Simulation summary

| compound | space group | case | functional | remark | Nb-Si bond length (4 nearest Si atoms) [Å] | k_stretch(Nb–Si) for the 4 nearest Si atoms [eV/Å²] |
|---|---|---|---|---|---|---|
| diamond cubic silicon | Fd-3m, #227 | Nb_Si, q = -1, 2 unpaired spins | HSE06 hybrid DFT | from a small supercell, whose images affect the defect strongly | 2.49 | 9.6 |